## CuMn3V4 (Im-3m), non-spin-polarized
r2SCAN meta-GGA results
calculated electronic band gap: 0.00 eV

## Sc3In3Sn4 (Amm2)
r2SCAN meta-GGA results
calculated electronic band gap: 0.00 eV

## CuAgF5 (P-1)
HSE06 hybrid DFT results
calculated electronic band gap: 1.87 eV

## HfC2N4 (Pn-3m)
DFT (PBE) results
calculated electronic band gap: 2.93 eV

## CsTe (Pnma)
DFT (PBE) results
calculated electronic band gap: 0.00 eV

## In2Te3 (Pnnm)
HSE06 hybrid DFT results
calculated electronic band gap: 1.13 eV
observed: In2Te3 (F-43m): band gap 1.0 eV (298 K)

## GaCsCl4 (P2_1/m)
HSE06 hybrid DFT results
calculated electronic band gap: 5.76 eV

## CoVHf2 (Fm-3m)
r2SCAN meta-GGA results
calculated electronic band gap: 0.00 eV